Simulation summary

## Na2BeGeSb2 (P3m1)
AK13 results
k (193 nm): 1.887
long-wavelength refractive index n_∞ averaged over polarisation directions: 2.889